Calculated properties

At the DFT-LDA level, neutral V_Hg (site 4 of 7) in Hg₇Se₃Te₄ (Cm) (relative to the pure elements, supercell of 42 atoms) (remark: doubtful: it includes the strain energy of another functional's geometry) shows a formation energy of 1.9 eV.

According to HSE, a neutral Sc-on-In antisite (site 2 of 2) in YScIn2N4 (C2/m) (32-atom cell, from the pure elements) (remark: doubtful: it includes the strain energy of another functional's geometry) has a formation energy of -4.5 eV.

At the GGA-PBEsol level, neutral V_Mo in ZrNbMoIr (F-43m) (relative to the pure elements, supercell of 32 atoms) shows a formation energy of 1.0 eV.

According to AM05, neutral Znᵢ in Ca₃Zn (Cmcm) (in the calcium-rich limit, using a cell of 24 atoms) (remark: doubtful: it includes the strain energy of another functional's geometry) has a formation energy of 0.4 eV.

According to r²SCAN+rVV10, neutral Liᵢ in PtPbAsO₆ (P312) (relative to the pure elements, supercell of 27 atoms) (remark: doubtful: it includes the strain energy of another functional's geometry) has a formation energy of -3.3 eV.

At the PET-OMat-S (machine-learned potential) level, neutral Sbᵢ in USb₂ (P4/nmm) (in the uranium-rich limit, using a cell of 24 atoms) (remark: doubtful: the cell, or its vacuum, may be too small for this result) shows a formation energy of 1.9 eV.

According to r²SCAN+D3(BJ)-ATM+SOC, neutral V_Ti (site 1 of 2) in TaTi₃C₄ (Cmmm) (relative to the pure elements, supercell of 32 atoms) (remark: doubtful: it includes the strain energy of another functional's geometry) has a formation energy of 8.3 eV.

At the HSE level, neutral Cᵢ in Au₆InSn₃ (Cmc2₁) (relative to the pure elements, supercell of 40 atoms) (remark: doubtful: it includes the strain energy of another functional's geometry) shows a formation energy of 3.9 eV.

According to HSE, neutral Fe_Pd (next to 4 Fe, 3 Ni, 3 Pd and 2 Pt) in Fe₃PtPd₃Ni₅ (Pm) (relative to the pure elements, supercell of 24 atoms) (remark: doubtful: it includes the strain energy of another functional's geometry) has a formation energy of 0.0 eV.

According to GGA-PBEsol, a neutral Mg vacancy in BaMgSi (Pnma) (24-atom cell, from the pure elements) has a formation energy of 1.7 eV.

According to LAK, a neutral O vacancy (next to 3 Li and 3 Ta) in Li3TaO4 (I-43m) (32-atom cell, from the pure elements) (remark: doubtful: it includes the strain energy of another functional's geometry) has a formation energy of 6.3 eV.

At the r²SCAN+D3(BJ) level, neutral Al_Ga (site 1 of 2) in ZnGa₃Al₁₂ (P4/mmm) (relative to the pure elements, supercell of 32 atoms) (remark: doubtful: it includes the strain energy of another functional's geometry) shows a formation energy of -0.2 eV.

At the optPBE-vdW level, neutral V_Pt (site 2 of 4) in Pt₂GeSi (Pmc2₁) (relative to the pure elements, supercell of 32 atoms) (remark: doubtful: it includes the strain energy of another functional's geometry) shows a formation energy of 0.8 eV.

According to DFT-LDA, neutral V_Pt (12-fold site) in Pt₅AlSi (P4/mmm) (relative to the pure elements, supercell of 28 atoms) (remark: doubtful: it includes the strain energy of another functional's geometry) has a formation energy of 1.5 eV.

At the MACE-MPA-0 (machine-learned potential) level, neutral V_Ni (6-fold site) in W₄Ni₉ (R-3m) (in the nickel-rich limit, using a cell of 52 atoms) shows a formation energy of 1.2 eV.

At the TM level, neutral Se_Ag (site 3 of 3) in Ag₅SnSe₆ (C2/m) (relative to the pure elements, supercell of 36 atoms) (remark: doubtful: it includes the strain energy of another functional's geometry) shows a formation energy of 0.3 eV.